Q: What does r²SCAN+U+rVV10 give for Mn<sub>3</sub>GeI<sub>8</sub> in R-3m?
A: The ⟨μ<sub>spin</sub>(Mn)⟩ including induced moments is 5 Bohr magnetons.

Task: estimate the r2SCAN meta-GGA result for SnAu<sub>2</sub>Mg<sub>8</sub> in Cm.
Answer: tin electric field gradient (V<sub>zz</sub>) 3.42 ×10²¹ V/m² and η<sub>Q</sub>(Sn) 0.35

Q: What does r2SCAN meta-GGA give for Mg<sub>3</sub>Sc<sub>4</sub>Th in P4/mmm?
A: The Th 6d partial density of states at the Fermi level per eV per Th atom is 0.71, the Th 5f partial density of states at the Fermi level per eV per Th atom is 0.32 and the Sc 3d partial density of states at the Fermi level per eV per Sc atom is 1.33.

Task: estimate the r²SCAN shifted to the HSE06 gap result for KNaAl2O(AsO4)2 in Pnma.
Answer: long-wavelength refractive index 1.64, ε<sub>∞</sub> 2.68, refractive index at a wavelength of 589 nm 1.65, double refraction at long wavelengths 0.013, refractive-index anisotropy at 589 nm 0.014 and Abbe's number 60